Simulation summary

compound & symmetry & case & functional & result & expt. \\
\hline
half-Heusler BiCoZr & - & substitutional Pb on the Bi site, 1 in 8 & PBEsol & unit-cell edge length a 6.142 Å; ⟨d⟩ from the doped site to its 4 NNs 2.678 Å; lattice volume change on a per-atom basis 0.132 % & - \\
BaPb & P21/m & - & PBE & unit-cell edge length a 5.392 Å; b 4.877 Å; c 6.997 Å; density 6.739 g/cm^3; mean nearest-neighbour distance 3.436 Å; avg. distance from Ba to its 9 NNs 3.851 Å & - \\
TiTaSi4 & P21/m & - & PBEsol & unit-cell edge length a 7.027 Å; b 3.575 Å; c 7.057 Å; conventional-cell β 104.6 ° & - \\
ordered Ta$_{0.5}$Nb$_{0.5}$C & P$\bar{6}$m2 & - & PBE & unit-cell edge length a 3.712 Å; c 4.426 Å; density 9.364 g/cm^3; mean nearest-neighbour distance 2.143 Å; separation of the closest pair of atoms 2.143 Å & - \\
C16 CuAl$_2$ & - & substitutional Ni on the Cu site, 1 in 8 & LDA & unit-cell edge length a 5.935 Å; c 4.773 Å; ⟨d⟩ from the doped site to its 10 NNs 2.467 Å; lattice volume change on a per-atom basis -0.803 % & - \\
CdZnW2O8 & P2 & - & PBE & unit-cell edge length a 4.910 Å; b 5.972 Å; c 5.050 Å & - \\
ordered Sc$_{0.125}$Al$_{0.875}$N & Cm & substitutional Hg on the Al site (site 3 of 5), 14.3% Hg & PBEsol & unit-cell edge length a 10.26 Å; b 6.426 Å; c 5.620 Å; ⟨d⟩ from the doped site to its 4 NNs 2.226 Å; lattice volume change on a per-atom basis 6.311 % & - \\
TiZrHfN$_3$ & P3m1 & substitutional W on the Ti site, 1 in 4 & PBE & unit-cell edge length a 3.175 Å; c 7.690 Å; ⟨d⟩ from the doped site to its 6 NNs 2.214 Å; lattice volume change on a per-atom basis 0.113 % & - \\
GaInO$_3$ & R32 & substitutional Pb on the Ga site, 1 in 8 & PBEsol & unit-cell edge length a 5.341 Å; c 14.04 Å; ⟨d⟩ from the doped site to its 6 NNs 2.269 Å; lattice volume change on a per-atom basis 3.104 % & - \\
15R-ZnS & - & - & PBEsol & unit-cell edge length a 3.783 Å; c 46.43 Å; density 4.217 g/cm^3; mean nearest-neighbour distance 2.318 Å; separation of the closest pair of atoms 2.317 Å & a = 3.822, c = 46.79 Å (15R, hexagonal axes); ZnS (hexagonal, P63mc): density = 4.087 g/cm³ (298 K) \\
Ga2NP & P-4m2 & C substituting for N, 1 in 8 & LDA & unit-cell edge length a 3.455 Å; c 5.032 Å; ⟨d⟩ from the doped site to its 4 NNs 1.991 Å; lattice volume change on a per-atom basis 0.111 % & - \\
Zr3TaC4 & R-3m & - & PBEsol & unit-cell edge length a 3.257 Å; c 31.99 Å & - \\
FeLiRb$_2$F$_6$ & P$\bar{3}$m1 & - & PBE & unit-cell edge length a 6.077 Å; c 5.130 Å; density 3.519 g/cm^3; mean nearest-neighbour distance 2.189 Å; separation of the closest pair of atoms 1.963 Å & - \\
ordered Sn$_{0.25}$Si$_{0.75}$ & P3m1 & - & r2SCAN & unit-cell edge length a 4.028 Å; c 6.691 Å; density 3.586 g/cm^3; mean nearest-neighbour distance 2.423 Å; d$_{min}$ (non-H atoms only) 2.364 Å & - \\
A15 CoV$_3$ & - & substitutional Mn on the Co site, 1 in 8 & PBEsol & unit-cell edge length a 4.590 Å; ⟨d⟩ from the doped site to its 12 NNs 2.558 Å; lattice volume change on a per-atom basis 0.231 % & - \\
Al$_2$Ga$_3$ScN$_6$ & P3m1 & substitutional Sn on the Al site (site 2 of 2), 16.7% Sn & PBE & unit-cell edge length a 3.258 Å; c 15.92 Å; ⟨d⟩ from the doped site to its 4 NNs 2.147 Å; lattice volume change on a per-atom basis 2.870 % & - \\